Calculated properties

Formula & Symmetry & System & Method & Computed VBM–CBM gap [eV] & lab value \\
\hline
CsRbTe & F-43m & - & HSE06 & 2.63 & - \\
EuCN2 & R-3m & - & r²SCAN & 0.00 & - \\
Sr2LuNbO6 double perovskite & - & - & an optimally tuned hybrid with spin-orbit coupling & 5.48 & - \\
Al7O3N5 & R3m & - & HSE06 & 3.63 & - \\
KBiCl2F6 & P63/mmc & - & GW (G0W0@HSE06) & 5.98 & - \\
Ni3PtSi2 & P-62m & spin polarization neglected & r²SCAN & 0.00 & - \\
Ag4Cu4O7 & I-4m2 & - & r²SCAN & 0.00 & - \\
MnNi2 & I4/mmm & - & r2SCAN+rVV10 & 0.00 & - \\
LiCuSe & P42/mmc & - & HSE06 & 1.23 & - \\
Li3Ni2MnO6 & C2 & - & r2SCAN+U & 0.09 & - \\
wurtzite MgTe & P63mc & - & GW (G0W0@HSE06) & 4.21 & band gap = 3.49 eV (β, wurtzite, direct) \\
BaMnO2Cl & Cmcm & - & r2SCAN+U & 3.47 & - \\